crystal & case & functional & remark & result \\
\hline
OH-covered m-ZrO2(001) with 7.5 nm⁻² bridge-bonded OH, after one-for-one F-for-OH exchange of 3.7 OH nm⁻² & simulation cell with a 1.07 nm² cross-section parallel to the surface & r²SCAN+rVV10 & from a provisional projection & ICOHP(F-Zr), mean for added F bonded to 2 Zr -3.49 eV; ICOBI-derived mean bond order of F–Zr bonds formed by added F having 2 Zr in the first coordination shell 0.38 \\
F-covered ZrN(100) at a coverage of 7.2 F atoms/nm², starting from the clean surface & simulation cell with a 0.84 nm² cross-section parallel to the surface & r²SCAN+rVV10 & from a provisional projection & ICOHP(F-Zr), mean for added F bonded to 1 Zr -7.11 eV; ICOBI-derived mean bond order of F–Zr bonds formed by added F having 1 Zr in the first coordination shell 0.91 \\